{"formula": "FrKAgAuTe2", "sg": "P3m1", "case": "1 + 1 superlattice", "xc": "DFT (r2SCAN)", "G_H [GPa]": 14.54, "Young's modulus E in the Hill approximation [GPa]": 37.23, "Hill-averaged Poisson ratio": 0.281, "aggregate compressional wave velocity V_P [km s⁻¹]": 2.708, "speed of sound (shear waves, polycrystal) [km s⁻¹]": 1.495, "elastic-constant Debye temperature T_D [K]": 151.7}
{"formula": "Ti2Sn", "sg": "P6_3/mmc", "xc": "AM05", "calculated bandgap [eV]": 0.00}
{"formula": "HfTiCo2B6", "sg": "C2/m", "case": "2 + 2 superlattice", "xc": "HISS", "calculated bandgap [eV]": 0.00}
{"formula": "CaPb2Se3", "sg": "Immm", "xc": "DFT-PBEsol", "atomic volume [Å^3/atom]": 27.6}
{"formula": "PdCuTe2Se2", "sg": "P2/m", "case": "3 + 3 superlattice", "xc": "hybrid DFT (HSE06)", "calculated bandgap [eV]": 0.00}
{"formula": "Hf2Zn", "sg": "I4/mmm", "xc": "vdW-DF3-opt1", "atomic volume [Å^3/atom]": 19.0}
{"formula": "Ca2CdZnSe4", "sg": "Pmm2", "xc": "WC", "calculated bandgap [eV]": 1.42}
{"formula": "La2Ir3NiAs2P2", "sg": "P2", "case": "2 + 2 superlattice", "xc": "DFT-PBEsol", "formation energy per atom [eV atom⁻¹]": -0.95}